DFT results

[PBE0-D3(BJ)//ωB97X-D3(BJ)] gas-phase dissociative electron attachment e⁻ + VEt4 → VEt3⁻ (rearranged) + C2H5 (remark: not checked against measurements): Eth (thermochemical, 0 K) = 1.11 eV